adsorbate-free W(110), surface W atom (bonded to 10 W, and to C and S of the adsorbate; level with the adsorbate-free surface's top heavy atom) beside reacted PhSH (split into C6H5S (on W) and H (on W)), adsorbed at a surface density of 0.88 × 10¹⁴ per cm²; PBEsol ΔSCF on r2SCAN+rVV10 geometries (remark: its lab check passed, but had no case like this; other products may be lower); Fermi-referenced W 4f7/2 XPS binding energy calibrated to a single measured peak: 31.46 eV; W 4f7/2 binding energy shift relative to the substrate peak: 0.07 eV
NiSi(010) (clean surface, Pnma indexing, b = shortest axis), W atom (bonded to 6 F, and to Si of the surface) of intact adsorbed WF6, adsorbed at a surface density of 0.89 × 10¹⁴ per cm²; r2SCAN ΔSCF on r2SCAN+rVV10 geometries (remark: its lab check passed, but had no case like this; the thin slab distorts; the surface is metastable, as it has a lower form; partly dissociated, with a bond stretched by over 18%; its calibration, in a metal, may not carry over; at best metastable, as a reacted form is lower; less sure for a transition metal in a compound); Fermi-referenced W 4f7/2 XPS binding energy calibrated to a single measured peak: 33.98 eV
α-cristobalite SiO2(101) with 4.9 single silanols per nm², W atom (in F4HOW; bonded to O and 4 F, and to O of the surface) of the adsorbed product of the step O-WF5* + H2O → O-WF4(OH)* + HF (earlier: WF6 binds at O-H and loses F as HF), coverage 0.61 per nm²; HSE06 ΔSCF on r2SCAN+rVV10 geometries (remark: its lab check passed, but had no case like this; its calibration, in a metal, may not carry over; the product may have lower forms; less sure, as electrons probably drifted into a level that the hole pulls down; functionals disagree widely; less sure for a transition metal in a compound); W 4f7/2 XPS peak position on a binding-energy scale zeroed at the adsorbate-free surface's vacuum level and calibrated with one measured line: 44.10 eV
W(110)–monoclinic HfO2(010)–W(110) junction with O added at an areal density of 5.6 nm⁻², W atom (bonded to 1 N at 1.97 Å, 1 O at 2.09 Å and 8 W at 2.75 to 3.29 Å; bonded to the added N; in the electrode's outer plane) at interstitial N (1.7 Å into the monoclinic HfO2(010) from the electrode's outer plane) in a stack; r2SCAN ΔSCF (remark: atoms' shifts narrowly missed their lab check; one small model of the interface; atoms move off their sites); XPS binding energy of W 4f7/2 with respect to the Fermi level, calibrated to a single experimental line: 31.36 eV; W 4f core-electron binding energy (CEBE) minus its mean inside the electrode without the defect: 0.27 eV
orthorhombic-phase Hf0.5Zr0.5O2 layer contacted on both sides by W(001), with oxygen added at 6.0 atoms nm⁻², W atom (bonded to 1 O at 1.85 Å and 7 W at 2.62 to 3.23 Å; 3.1 Å from the defect's centre; in the electrode's outer plane that the polarization points away from) at F on O's site (1.9 Å into the orthorhombic Hf0.5Zr0.5O2 from the electrode's outer plane that the polarization points away from) in a stack; r2SCAN ΔSCF (remark: atoms' shifts narrowly missed their lab check; one small model of the interface; the stack has a lower, rebuilt form); XPS binding energy of W 4f7/2 with respect to the Fermi level, calibrated to a single experimental line: 31.21 eV; W 4f core-electron binding energy (CEBE) minus its mean inside the electrode without the defect: 0.23 eV